| formula | space group | system | method | remark | result | expt. |
|---|---|---|---|---|---|---|
| HgSe | Pmn21 | (100) surface, 9.8 Å film | hybrid DFT (HSE06) | - | calculated band gap 0.79 eV | bulk HgSe (F-43m): band gap 0.0 eV (zero-gap material) |
| Cs2Al2P2S | C2/m | (010)-oriented surface, 9.9 Å thick film | hybrid DFT (HSE06) | - | electron affinity 1.74 eV | - |
| BaSr4Ca4 | I4/mmm | neutral Ba-on-Ca antisite, 27-site supercell | DFT (PBEsol) | - | density of states within about 0.4 eV of the Fermi level 1.404 states/eV per atom | - |
| Ru4Ir | R-3m | Pt substituting for Ir, 1 in 7 | DFT (r2SCAN) | - | density of states within about 0.4 eV of the Fermi level 0.976 states/eV per atom | - |
| Pb3SeTe2 | Immm | (001) surface, 20.1 Å film | LAK | - | surface energy 0.31 J/m² | - |
| Mg2CoRhSi | Pmc21 | - | vdW-DF-cx | doubtful: it includes the strain energy of another functional's geometry | energy of mixing from Mg2Co2Si and Mg2Rh2Si in the P4/mbm structure -0.327 meV/atom | - |
| PtNi2Cu5 | I4/mmm | (100)-oriented surface, 3.6 Å thick film | DFT (r2SCAN) | doubtful | surface energy 1.97 J/m² | - |
| LaCu3P2 | C2/m | - | DFT (r2SCAN) | - | bulk modulus 88 GPa | - |
| ordered Ru2Si1.5Ge1.5 | C222 | - | PET-MAD-S 1.6 (machine-learned potential) | - | formation energy -0.43 eV per atom | - |
| Sc6RuBi2 | P-62m | neutral Bi vacancy, 27-atom cell | DFT (PBEsol) | - | density of states within about 0.4 eV of the Fermi level 1.082 states/eV per atom | - |
| Ca6Sc2N2BiSb3 | C2 | - | DFT (r2SCAN) | - | energy of mixing from Ca3ScNSb2 and Ca3ScNBi2 in the Immm structure 0.711 meV/atom | - |
| Cu2Sb2S5 | - | Cd-for-Sb substitution in a sheet, 1 out of 8 | HISS+SOC | doubtful | work function 6.58 eV | - |
| Ti2Al | P-62m | neutral Ti-on-Al antisite, 36-site supercell | r2SCAN+D3(BJ) | - | density of states within about 0.4 eV of the Fermi level 0.721 states/eV per atom | - |
| MgCu6Zn6 | P6/mmm | neutral Zn vacancy (6-fold site), 39-atom host supercell, chemical potentials taken from the elemental phases | PET-OMat-S (machine-learned potential) | - | formation energy 1.06 eV | - |
| dinickel silicide | P4/nmm | - | MS1 | - | density of states within about 0.2 eV of the Fermi level 0.225 states/eV per atom | - |
| BaAl2Te4 | P4/nbm | (101)-oriented surface, 13.1 Å thick film | N12 | doubtful: it includes the strain energy of another functional's geometry | surface energy 0.39 J/m² | - |